Calculated properties

With r2SCAN, we obtain for monticellite (CaMgSiO4) an occupation n_3p per Si atom of 0.9, an occupied Si 3p band center relative to the valence band maximum of -3.42 eV, an occupation n_2p per O atom of 5.3 and an occupied O 2p band center relative to the valence band maximum of -1.84 eV.

Calculations on LaNi2In3 [P6/mmm, #191] with r2SCAN yield a mean La Bader volume of 23.4 Å^3, a mean Ni Bader volume of 16.7 Å^3 and a mean In Bader volume of 21.6 Å^3.

With r2SCAN, we obtain for Pd3Cu2Ag2 [C2/m, #12] a K0 of 150 GPa.

Calculations on Th6Sb3AsP2 [C2/m] with r²SCAN+rVV10 yield a shortest Th–P distance of 2.91 Å, a shortest Th–As distance of 2.98 Å and a shortest Th–Sb distance of 3.16 Å.

With r2SCAN, we obtain for DyNi4B [P6/mmm, #191] a formation enthalpy of -0.49 eV/atom.

With r2SCAN, we obtain for Ca2PdP [P2_1/m, #11] a PDOS(EF) of calcium 3d orbitals per eV per atom of Ca of 0.39, a PDOS(EF) of palladium 4d orbitals per eV per atom of Pd of 0.22 and a PDOS(EF) of phosphorus 3p orbitals per eV per atom of P of 0.56.

Calculations on DyCr2Ge2 [I4/mmm, #139] with r2SCAN yield an EFG Vzz (Cr) of 1.87 ×10²¹ V/m², a chromium electric field gradient (EFG) asymmetry parameter of 0.00, an absolute value of the nuclear quadrupole coupling constant of chromium of 6.77 MHz, a highest-frequency Cr NQR line of 3.38 MHz, an EFG Vzz (Ge) of 7.61 ×10²¹ V/m² and a germanium electric field gradient (EFG) asymmetry parameter of 0.00.

Calculations on HfZrO4 [I4_1md, #109] with HSE06 yield a computed smallest direct band-gap energy Eg,dir of 6.01 eV, a computed electronic band gap Eg with SOC included of 5.93 eV and a computed direct gap Eg,dir with spin-orbit coupling included of 6.00 eV.

With r2SCAN, we obtain for Zr6AuIn [P4/mmm, #123] an energy width ΔE of the hyperbolic window of 0.00 eV and a mean interband ε″ (800–2500 nm) of 51.

Calculations on Ca2Cu2SbP [P-6m2, #187] with r2SCAN yield a K0 of 67 GPa.

With r²SCAN+U, we obtain for EuUO3 [Pnma, #62] an electron effective mass m* of 1.90 m0.

With r2SCAN, we obtain for AlIrF6 [R-3, #148] a hole effective mass mh* in the (001) plane of 30 m0 and a hole effective mass along c of 14 m0.

With HSE06, we obtain for Cs3Ca2NpS6 [C2/m] a computed bandgap energy of 1.98 eV.

Calculations on Sr2MgN2 [Ibam, #72] with r2SCAN (remark: elastically unstable) yield an elastic stiffness C11 of 119 GPa, an elastic stiffness C12 of 74.9 GPa, an elastic stiffness C13 of 44.2 GPa, an elastic stiffness C22 of 170 GPa, an elastic stiffness C23 of 40.2 GPa and an elastic stiffness C33 of 122 GPa.

With r2SCAN, we obtain for YNi3Si2 [P6_3/mmc, #194] a formation enthalpy of -0.74 eV/atom.

With r²SCAN+rVV10, we obtain for C14H12F12I2N2 [P-1, #2] an EFG Vzz (N) of -7.27 ×10²¹ V/m², a nitrogen electric field gradient (EFG) asymmetry parameter of 0.04, an absolute value of the nuclear quadrupole coupling constant of nitrogen of 3.59 MHz, a highest-frequency N NQR line of 2.73 MHz, an EFG Vzz (I) of 129 ×10²¹ V/m² and an iodine electric field gradient (EFG) asymmetry parameter of 0.01.

With r2SCAN, we obtain for K2Cu2ThS4 [C2/m, #12] an elastic stiffness C44 of 9.4 GPa, an elastic stiffness C55 of 15.7 GPa, an elastic stiffness C66 of 23.6 GPa, an elastic stiffness C15 of 2.8 GPa, an elastic stiffness C25 of -0.7 GPa and an elastic stiffness C35 of 3.7 GPa.

With r2SCAN, we obtain for Ti3InCN [P-3m1, #164] a real part of the dielectric function at 633 nm of 3.4 and an imaginary part of the dielectric function at 633 nm of 22.

With r2SCAN, we obtain for BaLaGa4 [Immm, #71] an occupation n_5p per Ba atom of 5.9, a DOS-weighted average of E − EF over occupied Ba 5p states of -13.25 eV, an occupation n_5d per La atom of 1.9, a DOS-weighted average of E − EF over occupied La 5d states of -1.67 eV, an occupation n_4f per La atom of 0.1 and a DOS-weighted average of E − EF over occupied La 4f states of -1.20 eV.

With r2SCAN, we obtain for Y3Mg2Ru [Cmmm, #65] a PDOS(EF) of yttrium 4d orbitals per eV per atom of Y of 0.57 and a PDOS(EF) of ruthenium 4d orbitals per eV per atom of Ru of 0.28.

With r2SCAN, we obtain for Nd3Tl [Pm-3m, #221] a reflectance at 450 nm of 49 %, a reflectance at 550 nm of 63 %, a reflectance at 633 nm of 64 % and a reflectance at 650 nm of 65 %.

With r2SCAN, we obtain for Rb4Pa3UO12 [Im-3m, #229] an electron effective mass m* of 16.00 m0.

With r²SCAN+rVV10, we obtain for Ba6BiPo2I3 [C2/m, #12] a PDOS(EF) of barium 5d orbitals per eV per atom of Ba of 0.66, a PDOS(EF) of bismuth 6s orbitals per eV per atom of Bi of 0.002, a PDOS(EF) of bismuth 6p orbitals per eV per atom of Bi of 0.057, a PDOS(EF) of polonium 6p orbitals per eV per atom of Po of 0.036 and a PDOS(EF) of iodine 5p orbitals per eV per atom of I of 0.030.

Calculations on Pd2RhSb [F-43m, #216] with r2SCAN yield a computed bandgap energy of 0.00 eV.

Calculations on Ba2LaTe3 [C2/m, #12] with r²SCAN+rVV10 yield a formation enthalpy of -1.99 eV/atom.

Calculations on TaCrIr2 [I4/mmm, #139] with r2SCAN yield a largest magnetic moment from the spin density integrated over an atomic sphere of 2.93 μB.

With r2SCAN, we obtain for La2Au3ZnSn4 [P-4m2, #115] an absolute value of the nuclear quadrupole coupling constant of zinc of 12.8 MHz and a highest-frequency Zn NQR line of 3.83 MHz.

With r²SCAN+U, we obtain for Mg2Ta2VO8 [C2/c, #15] a hydrostatic pressure coefficient of the energy gap of -33.5 meV/GPa, a computed band-gap deformation potential dE_g/d ln V of 5.08 eV, a computed rate of change of the minimum vertical gap with the natural logarithm of volume of 5.00 eV, a volume scaling exponent of the magnetic moment of 0.23 and a bulk modulus of 152 GPa.

With r2SCAN, we obtain for Ni5InAl4 [P4/mmm, #123] an occupation n_3p per Al atom of 2.4 and a DOS-weighted average of E − EF over occupied Al 3p states of -4.52 eV.

With r2SCAN, we obtain for bütschliite K2Ca(CO3)2 an electron effective mass m* of 0.87 m0.

With r²SCAN+rVV10, we obtain for C12H10CuN4O11 [P-1, #2] an occupation n_3d per Cu atom of 9.2, an occupied Cu 3d band center relative to the valence band maximum of -2.09 eV, an occupation n_2p per C atom of 2.4, an occupied C 2p band center relative to the valence band maximum of -5.30 eV, an occupation n_2p per O atom of 4.6 and an occupied O 2p band center relative to the valence band maximum of -3.95 eV.

With r²SCAN+rVV10 shifted to the HSE06 gap, we obtain for Rb2(N3)Br [P4/mbm, #127] a photon energy hν at the 1 per micron onset of direct absorption of 5.65 eV, a computed absorption onset relative to the band gap of 0.42 eV, a photon energy hν at the 10 per micron onset of direct absorption of 6.02 eV, an α_dir(589 nm) of 0.00 per μm and a limiting efficiency of a 0.5-micrometre-thick solar cell based on the direct absorption spectrum of 0.0 %.